Simulation summary

[rev-vdW-DF2//PBE0-D3(BJ)] the gas-phase reaction Al(CH3CH(CH2)CH3)2(CH3O) → Al(CH3O) + CH3CH(CH3)CH2CH2CH(CH3)CH3 (remark: not checked against measurements): ΔrH(298 K) = 64.1 kJ mol⁻¹
[PBE0-D3(BJ)] the gas-phase reaction YI3 + H2O → YI2(OH) + HI (remark: not checked against measurements): ΔH_rxn at 298 K = 30.4 kJ mol⁻¹, reaction entropy at 298 K and 1 bar = 13 J/(mol K)
[r2SCAN-D4//PBE0-D3(BJ)] gas-phase reaction Sc(nPr)3 → ScH(nPr)2 + propene (remark: not checked against measurements): ΔH_rxn at 298 K = 112.9 kJ mol⁻¹
[PBE0-D3(BJ)] gas-phase reaction SnH3(iPr) → SnH4 + propene (remark: not checked against measurements): ΔH_rxn at 298 K = 99.8 kJ mol⁻¹, reaction entropy at 298 K and 1 bar = 140 J/(mol K)
[r2SCAN-D4//PBE0-D3(BJ)] the gas-phase reaction Cu(P(CH3)3)(acac) → Cu(acac) + P(CH3)3, acac: acetylacetonate (remark: not checked against measurements): ΔrH(298 K) = 200.1 kJ mol⁻¹
[PBE0-D3(BJ)//ωB97X-D3(BJ)] gas-phase conversion of Co(CH2CHCH2)(CO)3 to Co(NH2NH)(CO)3 via protonolysis by N2H4 with release of CH3CHCH2 (remark: the same calculation in ωB97M-V missed its lab check on transition metals' reaction enthalpies): ΔrH(298 K) = 32.8 kJ mol⁻¹
[r2SCAN-D4//PBE0-D3(BJ)] gas-phase reaction SiH3CH3 → CH3 + SiH3 (remark: not checked against measurements): ΔrH(298 K) = 341.8 kJ mol⁻¹
[ωB97M(2)//PBE0-D3(BJ)] gas-phase reaction Zr(CH3)2Cp2 → Zr(CH2)Cp2 + CH4 (remark: not checked against measurements): ΔrH(298 K) = 144.6 kJ mol⁻¹
[r2SCAN+rVV10//PBE0-D3(BJ)] the gas-phase reaction SiBr3Cl → SiBr2Cl + Br: ΔrH(298 K) = 360.6 kJ mol⁻¹
[PBE0-D3(BJ)//ωB97X-D3(BJ)] gas-phase conversion of Si(CH3)4 to Si(CH3)3(OCHO) via protonolysis by HCOOH with release of CH4: ΔrH(298 K) = -101.8 kJ mol⁻¹
[rev-vdW-DF2//PBE0-D3(BJ)] gas-phase reaction SiBr3I → SiBr2I + Br (remark: not checked against measurements): ΔrH(298 K) = 338.2 kJ mol⁻¹
[PW6B95-D3(BJ)//ωB97X-D3(BJ)] gas-phase reaction Hf(N(CH3)2)4 + cyclo[NHSiH2NHSiH2] → Hf(cyclo[NSiH2NHSiH2])(N(CH3)2)3 + HN(CH3)2, second reactant: a molecular model of a silazane ring of two Si; surface modeled: silicon nitride (remark: not checked against measurements; a structure keeps a stray imaginary mode): ΔrH(298 K) = -36.3 kJ mol⁻¹